We ran r²SCAN+rVV10 on ordered InTe₀.₇₅Se₀.₂₅ (space group Pmn2₁) and found that its electron mass parallel to the b-axis is 0.20 m0, its a-axis electron effective mass is 0.23 m0 and its conduction-band effective mass along c is 1.0 m0.
When CsB₅O₈ (space group Pnma) is calculated with DFT (r2SCAN), the electron mass parallel to the b-axis is 0.53 m0, the conduction-band effective mass along c is 0.57 m0 and the a-axis electron effective mass is 0.57 m0.
When Na2CaNbF8 (space group I-4m2) is calculated with DFT (r2SCAN), the ab-plane effective electron mass is 13 m0 and the conduction-band effective mass along c is 48 m0.
When CaAgTaS4 (space group Cmcm) is calculated with r²SCAN+rVV10, the conduction-band effective mass along c is 0.91 m0, the electron mass parallel to the b-axis is 1.7 m0 and the a-axis electron effective mass is 7.6 m0.
When Ba₂VN₃ (space group Cmcm) is calculated with DFT (r2SCAN), the conduction-band effective mass along c is 0.22 m0, the electron mass parallel to the b-axis is 1.2 m0 and the a-axis electron effective mass is 2.3 m0.
We ran r²SCAN+rVV10 on C₁₂H₉Br₂NO₂S (space group P1̄) and found that its electron effective mass at 12° from the normal to the ac plane is 4.6 m0, its electron effective mass along a direction 5° from [001] is 16 m0 and its me* at 7° from the (100) plane normal is 35 m0.
We ran r²SCAN+rVV10 on C₅H₅N₂NaO₄ (space group P1̄) and found that its a-axis electron effective mass is 2.9 m0.
We ran DFT (r2SCAN) on Ba₂B₆O₉(OH)₄ (space group P2₁) and found that its effective electron mass at 17° to the [101̄] direction is 0.60 m0, its effective electron mass at 4° to the [101] direction is 0.63 m0 and its electron mass parallel to the b-axis is 0.64 m0.
When RbPaPuO₆ (space group Imma) is calculated with DFT (r2SCAN), the a-axis electron effective mass is 2.3 m0, the conduction-band effective mass along c is 20 m0 and the electron mass parallel to the b-axis is 39 m0.
We ran r²SCAN+rVV10 on K3Ce2TmS6 (space group C2/m) and found that its effective mass of electrons at an angle of 12° to the normal of the ab plane is 1.6 m0 and its effective electron mass m*e (⊥ to that direction) is 2.1 m0.
We ran r²SCAN+rVV10 on C₃₄H₄₂Si₄ (space group P1̄) and found that its me* at 2° from a is 0.85 m0, its electron effective mass at 14° from the normal to the ac plane is 8.8 m0 and its effective mass of electrons at an angle of 3° to the normal of the ab plane is 39 m0.
When BiInF₆ (space group R3̄) is calculated with DFT (r2SCAN), the ab-plane effective electron mass is 0.77 m0 and the conduction-band effective mass along c is 0.66 m0.
When HgCd₂Te₂Se (space group Cmc2₁) is calculated with r²SCAN+rVV10, the conduction-band effective mass along c is 0.061 m0, the electron mass parallel to the b-axis is 0.066 m0 and the a-axis electron effective mass is 0.074 m0.
When FrAg₂CuSe₂ (space group C2/m) is calculated with r²SCAN+rVV10, the electron mass parallel to the b-axis is 0.35 m0, the effective electron mass at 7° to the [101̄] direction is 0.44 m0 and the effective electron mass at 13° to the [101] direction is 1.2 m0.
When Rb4NaH5 (space group R-3m) is calculated with DFT (r2SCAN), the ab-plane effective electron mass is 0.49 m0 and the conduction-band effective mass along c is 0.57 m0.
We ran r²SCAN+rVV10 on C₂₂H₈F₈I₄ (space group P1̄) and found that its effective electron mass at 7° to the [111̄] direction is 0.48 m0, its effective electron mass at 9° to the [101] direction is 5.8 m0 and its effective electron mass at 14° to the [11̄0] direction is 7.1 m0.
When AgNb₂O₆ (space group P2₁/c) is calculated with DFT (r2SCAN), the electron mass parallel to the b-axis is 3.1 m0, the me* at 3° from a is 3.8 m0 and the effective mass of electrons at an angle of 3° to the normal of the ab plane is 13 m0.
We ran r²SCAN+rVV10 on K2CeYS4 (space group P2/m) and found that its me* at 5° from the (100) plane normal is 0.76 m0, its electron mass parallel to the b-axis is 0.79 m0 and its electron effective mass along a direction 5° from [001] is 0.87 m0.
When ScHS (space group P6̄m2) is calculated with DFT (r2SCAN), the ab-plane effective electron mass is 0.66 m0 and the conduction-band effective mass along c is 2.8 m0.
We ran r²SCAN+rVV10 on KSrI₂Br (space group Cmcm) and found that its a-axis electron effective mass is 0.36 m0, its electron mass parallel to the b-axis is 0.72 m0 and its conduction-band effective mass along c is 1.5 m0.
When K₂NaBrF₂ (space group P4/mmm) is calculated with DFT (r2SCAN), the ab-plane effective electron mass is 0.44 m0 and the conduction-band effective mass along c is 0.49 m0.
We ran DFT (r2SCAN) on La2TeF4 (space group R-3m) and found that its ab-plane effective electron mass is 3.9 m0 and its conduction-band effective mass along c is 27 m0.
When RbRuH₂Cl₈ (space group P1̄) is calculated with r²SCAN+rVV10, the effective electron mass at 5° to the [011̄] direction is 20 m0 and the me* at 14° from the (100) plane normal is 24 m0.
We ran r²SCAN+rVV10 on Na3CeNp2Se6 (space group C2/m) and found that its electron mass parallel to the b-axis is 0.45 m0, its me* at 6° from the (100) plane normal is 0.68 m0 and its electron effective mass along a direction 6° from [001] is 0.74 m0.